First-principles data

amorphous HfO₂ with 6.7 OH/nm², reaction O-H* + LaCp3 → O-La(C5H5)2* + CpH (LaCp3 = tris(cyclopentadienyl)lanthanum), in-plane cell area 1.19 nm², pressure of the gas 10 Pa
functional: transition-state theory on rev-vdW-DF2//r2SCAN+rVV10
remark: this method missed its lab check on sticking probabilities; one patch of a glass that a learned potential made
Arrhenius activation energy of the reaction from the adsorbed state (250 °C): 0.32 eV
log10 of the rate constant of the reaction from the adsorbed state in s⁻¹ (250 °C): 9.6
log10 of the reverse rate constant in s⁻¹ (250 °C): 6.4
log10 of the reaction probability per collision (250 °C): 0.0

clean Cu(111) surface, reaction HfCl4 → HfCl3* + Cl* at a full inhibitor layer of thiophene (bound by thiophene → C4H3S* + ½ H2; 4.7 per nm²), less one molecule per cell,, simulation cell cross-section 1.48 nm²
functional: optB88-vdW//r2SCAN+rVV10
remark: not checked against measurements; the inhibitors move aside, over an unknown barrier
reaction energy (from the separated reactants to the adsorbed products): -0.36 eV

clean Ru(0001) surface, reaction [C5H7O2]* + Ru(tmm)(CO)3 → [C5H7O2]Ru(tmm)(CO)2* + CO (Ru(tmm)(CO)3 = tricarbonyl(trimethylenemethane)ruthenium) at a full inhibitor layer of acetylacetone (enol) (bound by Hacac → C5H7O2* + ½ H2; 2.5 per nm²), less one molecule per cell,, simulation cell cross-section 1.57 nm²
functional: optB88-vdW//r2SCAN+rVV10
remark: not checked against measurements; a higher saddle may lie on the way; the top may be a constrained point on the way into the layer
transition-state energy (relative to the separated reactants): -0.04 eV

clean W(110) surface, WF6 adsorbed on a full inhibitor layer of aniline (bound by aniline → C6H6N* + ½ H2; 2.7 per nm²), simulation cell cross-section 1.48 nm²
functional: optB88-vdW//r2SCAN+rVV10
remark: not checked against measurements; the adsorbed precursor is ionized, so this holds only at about one per cell
molecular adsorption energy (negative if bound): -1.21 eV

bare TiN(100) slab, reaction Mo(CO)6 → Mo(CO)5* + CO* at a full inhibitor layer of ethanol (bound by EtOH → C2H5O* + ½ H2; 6.7 per nm²), less one molecule per cell,, in-plane cell area 1.78 nm², pressure of the gas 10 Pa
functional: transition-state theory on rev-vdW-DF2//r2SCAN+rVV10
remark: not checked against measurements; with estimated vibrations
Arrhenius activation energy of the reaction from the adsorbed state (250 °C): 1.59 eV
log10 of the rate constant of the reaction from the adsorbed state in s⁻¹ (250 °C): -4.7
log10 of the forward rate per site in s⁻¹, ignoring the reverse reaction (250 °C): -13.8

amorphous SiO₂ with 4.1 OH/nm², tetrakis(dimethylamido)hafnium adsorbed on a full inhibitor layer of (dimethylamino)dimethyl(octyl)silane (bound by SiMe2(nOct)(NMe2) + H* → SiC10H23* + C2H7N; 2.8 per nm²), less one molecule per cell,, simulation cell cross-section 1.45 nm²
functional: transition-state theory on HSE06-D3(BJ)//r2SCAN+rVV10
remark: not checked against measurements; a better pose may have been missed; one patch of a glass that a learned potential made; the reference layer relaxed to a lower form; the slab has a lower form; with estimated vibrations
Arrhenius activation energy of molecular desorption (250 °C): 0.74 eV
log10 of the rate constant of molecular desorption in s⁻¹ (150 °C): 10.3
log10 of the rate constant of molecular desorption in s⁻¹ (250 °C): 12.0